First-principles data

compound  space group  system  functional  remark  result
alpha-Al2O3  R-3c  Zn on Al's site, net spin 2 μB at charge +1 and 1 μB at charge 0  HSE06  the carrier changes its orbital on the way; such barriers missed their lab check, and real ones can be far lower  classical capture barrier from the configuration-coordinate curves (hole capture at charge 0) 0.01 eV; Marcus capture barrier (hole capture at charge 0) 0.01 eV
h-BN-like ZnO with 4.17% Si and 4.17% compensating vacancies on the cation sublattice, constrained to be planar  -  stress-free, one quasi-random Zn44Si2O48 cell  r2SCAN  not checked against measurements  lattice constant a 3.401 Å; lattice constant c 4.458 Å
amorphous InGaZnO_x (In/Ga/Zn molar ratio 1/3/6)  -  H atom (neighbours Zn at 1.62 Å (which has 3 O), Zn at 1.92 Å (4 O); nearest O at 2.50 and 2.64 Å) at an O vacancy with one H 2.4 Å away (charge 0; as H on metal; the missing O was bonded to 1 Ga and 2 Zn; the metals nearest to the vacant site are Zn at 1.6 Å, Ga at 1.8 Å, Ga at 2.7 Å, Zn at 2.9 Å and Zn at 3.4 Å)  r2SCAN  not checked against measurements; a learned potential made the glass; this form is never the stable one in HSE06  isotropic ¹H hyperfine coupling 40.1 MHz; principal ¹H hyperfine value (smallest in size) 37.5 MHz; principal ¹H hyperfine value (middle in size) 38.2 MHz; principal ¹H hyperfine value (largest in size) 44.5 MHz
vacancy on the Ga site near the interface of HfO2 and GaAs (110)  -  1.1 Å into the GaAs from interface 2, the lower (110) face of GaAs against HfO2, at a site bonded to 3 As + 1 O  HSE06  one site in one model; shallow levels aren't counted; includes a wider rearrangement of the stack; the defect moves or rebonds away from this site  stable charge with the Fermi level at the VBM of GaAs 0.00 e; stable charge with the Fermi level at the CBM of GaAs -3 e
the reaction Al(CH3)2Cl* → Al(CH3)Cl* + CH3* on Al/Ni-terminated NiAl(110) precovered with 7.5 CH3 per nm²  -  0.94 nm² cell  RPBE//rev-vdW-DF2  the layer has a lower arrangement that the search missed; the barrier may be far too high, as the path may not begin at the reactant's lowest pose; the saddle has no imaginary mode on a rigid slab; the layer rearranges into a higher form than its reference, and a lower one may exist  energy of the transition state relative to the gas-phase reactant 2.46 eV
a-In-Ga-O (cation ratio In:Ga = 3:1)  -  O atom (bonded to 2 In and 1 Ga at 1.90 to 2.19 Å), defect-free, quenched sample 6  HSE06 on r2SCAN geometries  such values missed their lab check; a learned potential made the glass  quadrupole coupling C_Q of ¹⁷O 5.13 MHz
N2H4 adsorbed on Ir(111) precovered with hexafluoroacetylacetonate at 1.9 per nm²  -  1.61 nm² cell, hfac: hexafluoroacetylacetonate  optB88-vdW//rev-vdW-DF2  the same calculation in rev-vdW-DF2 missed its lab check on clean surfaces; the clean surface's cell may differ in width  change in adsorption energy from the clean surface (positive if weaker) -0.69 eV
amorphous In-Ga-Zn oxide (In:Ga:Zn = 3:2:1)  -  Ga atom (bonded to 4 O; 2.69 Å from the defect) at an O vacancy (charge +2; the missing O was bonded to 1 Ga and 3 Zn; nearest metals Zn at 2.4 Å, Zn at 2.5 Å, Zn at 2.6 Å, Ga at 2.7 Å and In at 3.1 Å)  r2SCAN  such values missed their lab check; a learned potential made the glass  quadrupole coupling C_Q of ⁷¹Ga 26.7 MHz; field-gradient asymmetry η 0.84